Computed values

## Bi2Te3, sheet, two layers, parallel, Te over a deeper Te
rSCAN results
conduction band minimum below the vacuum level: 4.39 eV

## MoN2Ti (No. 187)
PW91 results
remark: doubtful: it includes the strain energy of another functional's geometry
formation energy: -1.03 eV per atom

## Cd3SSeTe (No. 25), (1,1) superlattice
RPBE results
average electron effective mass: 0.09 m₀

## Ti2MoWSe2S2 (P3m1), 2 + 2 superlattice
PBE results
cell volume per atom: 15.7 Å³ per atom

## MoS2, sheet
PBE+D3(BJ) results
formation energy: -0.93 eV per atom

## SrMnO3 (P63/mmc)
PBE+U results
largest single-site spin moment (m_max): 2.995 μB
observed: SrMnO3 (cubic, Pm-3m): ordered moment 2.6 μB (for Mn, 77 K)

## Th2Sn3Bi3 (R-3m), 1 + 1 superlattice
SCAN results
remark: doubtful: it includes the strain energy of another functional's geometry
formation energy: -0.40 eV per atom

## CdMnS2 (No. 156)
LDA results
formation energy: -0.49 eV per atom